DFT results

1. elemental silicon (Si), Fe-Zn pair (Fe(i)–Zn(Si)), net spin moment: 4 μB for charge 0, 3 μB for charge -1: DD-r2SCAN ΔQ (0/-1) 1.40 amu^½ Å, maximum displacement of any atom between the q = 0 and q = -1 geometries 0.15 Å
2. BN in F-43m, interstitial H, charge -1, no free-carrier scattering: r2SCAN + T-matrix and Boltzmann transport (remark: this method missed its lab check on dopants that give free carriers; the defect's scattering is probably a little low) critical defect concentration for a 10% drop in κ_L at room temperature 6.3e+18 per cm³, critical defect concentration for a 50% drop in κ_L at room temperature 1.1e+20 per cm³
3. Si3Ge (P-4m2) with Ga on 3.12% of the Ge sites (3.8×10²⁰ cm⁻³), ordered alloy, periodic array of neutral dopants, at the undoped r2SCAN lattice, no spin-orbit coupling: TASK on r2SCAN geometries (remark: not checked against measurements) hole Fermi energy measured down from the top of the valence band 0.206 eV, depth of the Fermi level below the CBM 0.923 eV
4. CCHCHC* → 2 CHC* on Ni(111): harmonic transition-state theory on rev-vdW-DF2 (remark: this method missed its lab check on barriers) 200 °C forward rate constant, log10(k/s⁻¹) -0.5, 300 °C forward rate constant, log10(k/s⁻¹) 2.0, 400 °C forward rate constant, log10(k/s⁻¹) 3.8, log₁₀(k_−1/s⁻¹), reverse step, per site with θ = 1 for each reacting adsorbate, T = 300 °C 3.2